Computed values

polar orthorhombic (Pca21) ZrO2 with Al on 6.25% of the cation sites and compensating vacancies on 1.56% of the O sites, (001) film at -3% biaxial strain, one quasi-random Zr30Al2O63 cell, uniform polarization reversal through the tetragonal structure; r2SCAN+rVV10 (remark: not checked against measurements); ferroelectric switching energy barrier: 62.0 meV per formula unit; reaction energy of polarization switching, E_final − E_initial, without dopant rearrangement: 44.0 meV per formula unit; P_s = ΔP/2 along the c axis: 53.0 μC/cm²
polar orthorhombic (Pca2_1) ZrO2, Mo on 6.25% of cation sites, compensating cation vacancies on 3.12% of cation sites, σ = 0, Zr29Mo2O64 SQS (one configuration), homogeneous P reversal through P4_2/nmc; DFT-LDA (remark: not checked against measurements); ferroelectric switching energy barrier: 39.9 meV per formula unit; reaction energy of polarization switching, E_final − E_initial, without dopant rearrangement: 3.9 meV per formula unit; P_s = ΔP/2 along the c axis: 56.9 μC/cm²
polar orthorhombic (Pca21) HfO2 with Al on 12.5% of the cation sites, Ge on 6.25% of the cation sites and compensating vacancies on 3.12% of the O sites, stress-free, one quasi-random Hf26Al4Ge2O62 cell, lowest unconstrained path found for polarization reversal in 32 formula units; r2SCAN+rVV10 (remark: not checked against measurements; the polar phase is strongly distorted); ferroelectric switching energy barrier: 26.6 meV per formula unit
wurtzite ZnO with Mg on 50% of the cation sites, with the dopants filling adjacent basal planes in turn, stress-free, Zn24Mg24O48 cell, lowest unconstrained path found for polarization reversal in 48 formula units; DFT-LDA (remark: not checked against measurements; its saddle is one of uniform reversal); ferroelectric switching energy barrier: 33.9 meV per formula unit
(Ca, Ti)-codoped w-AlN with Ca on 4.17% and Ti on 4.17% of cation sites, zero stress, one Al44Ca2Ti2N48 SQS supercell, best unconstrained minimum-energy path found for switching 48 f.u.; HSE06 on r2SCAN+rVV10 geometries (remark: not checked against measurements); ferroelectric switching energy barrier: 77.4 meV per formula unit
(Mg, Nb)-codoped w-GaN with Mg on 33.3% and Nb on 16.7% of cation sites, zero stress, one Ga24Mg16Nb8N48 SQS supercell, best unconstrained minimum-energy path found for switching 48 f.u.; HSE06 on r2SCAN+rVV10 geometries (remark: not checked against measurements); ferroelectric switching energy barrier: 51.1 meV per formula unit
vacancy-compensated La-doped Pca2₁ Hf0.5Zr0.5O2, La on 6.25% of cation sites and vacancies on 1.56% of O sites, (111) film, biaxial strain ε = +2%, one Hf15Zr15La2O63 quasirandom cell, lowest-lying unconstrained +P to −P path found, 32 f.u.; DFT (PBEsol) (remark: not checked against measurements); ferroelectric switching energy barrier: 13.8 meV per formula unit
wurtzite-structure AlN with 4.17% of its cation sites occupied by B, (0001) epitaxial film, biaxial strain of 0%, alloy modelled by one Al46B2N48 SQS, spatially uniform P reversal passing through hexagonal BN-like layers; DFT-LDA (remark: not checked against measurements); ferroelectric switching energy barrier: 403.9 meV per formula unit; reaction energy of polarization switching, E_final − E_initial, without dopant rearrangement: 0.0 meV per formula unit
vacancy-compensated Ca-doped Pca2₁ HfO2, Ca on 3.12% of cation sites and vacancies on 1.56% of O sites, ε = -1% (biaxial), (001) film, Hf31CaO63 SQS supercell, uniform P reversal along the tetragonal-mediated path; HSE06 on r2SCAN+rVV10 geometries (remark: not checked against measurements); ferroelectric switching energy barrier: 62.6 meV per formula unit
polar orthorhombic (Pca21) Hf0.5Zr0.5O2 with Si on 6.25% of the cation sites, (001) film at -3% biaxial strain, one quasi-random Hf15Zr15Si2O64 cell, uniform polarization reversal with oxygen crossing the cation planes, through Pbcm; DFT (PBEsol) (remark: not checked against measurements); ferroelectric switching energy barrier: 131.4 meV per formula unit; reaction energy of polarization switching, E_final − E_initial, without dopant rearrangement: 10.4 meV per formula unit; P_s = ΔP/2 along the c axis: 73.0 μC/cm²
wurtzite-structure ZnO with 33.3% of its cation sites occupied by Be, stress-free, single Zn32Be16O48 special quasirandom structure, collective polarization reversal through the hexagonal-BN-like intermediate; DFT (PBEsol) (remark: not checked against measurements); ferroelectric switching energy barrier: 207.3 meV per formula unit; reaction energy of polarization switching, E_final − E_initial, without dopant rearrangement: -0.9 meV per formula unit; P_s = ΔP/2 along the c axis: 95.9 μC/cm²
polar orthorhombic (Pca21) HfO2 with Si on 3.12% of the cation sites and uncompensated vacancies on 3.12% of the O sites, stress-free, one quasi-random Hf31SiO62 cell, lowest unconstrained path found for polarization reversal in 32 formula units; HSE06 on r2SCAN+rVV10 geometries (remark: not checked against measurements; the saddle is unconfirmed; a path that begins at a vacancy wasn't tried); ferroelectric switching energy barrier: 39.1 meV per formula unit
polar orthorhombic (space group No. 29) HfO2 co-substituted with Al (3.12% of cation sites) and Gd (3.12% of cation sites) plus compensating O-site vacancies (1.56% of O sites), zero stress, single Hf30AlGdO63 SQS cell, homogeneous polarization switching with polar and spacer layers interchanged; r2SCAN+rVV10 (remark: not checked against measurements; another path to the same state is lower); ferroelectric switching energy barrier: 82.5 meV per formula unit
vacancy-compensated Sc-doped Pca2₁ HfO2, Sc on 6.25% of cation sites and vacancies on 1.56% of O sites, biaxially strained (-3%) (001) film, single Hf30Sc2O63 SQS, coherent polarization reversal by exchange of the polar and nonpolar spacer layers; HSE06 on r2SCAN+rVV10 geometries (remark: not checked against measurements); ferroelectric switching energy barrier: 67.5 meV per formula unit
polar orthorhombic (space group No. 29) ZrO2 co-substituted with Al (6.25% of cation sites) and Ce (3.12% of cation sites) plus compensating O-site vacancies (1.56% of O sites), stress-free, single Zr29Al2CeO63 special quasirandom structure, collective polarization reversal through the Pbcm intermediate with oxygen crossing the cation planes; HSE06 on r2SCAN+rVV10 geometries (remark: not checked against measurements); ferroelectric switching energy barrier: 167.7 meV per formula unit
wurtzite Al0.67Sc0.33N with La on 4.17% of the cation sites, stress-free, one quasi-random Al30Sc16La2N48 cell, uniform polarization reversal through the layered hexagonal structure; r2SCAN meta-GGA (remark: not checked against measurements); ferroelectric switching energy barrier: 139.9 meV per formula unit; reaction energy of polarization switching, E_final − E_initial, without dopant rearrangement: 5.8 meV per formula unit; P_s = ΔP/2 along the c axis: 108.0 μC/cm²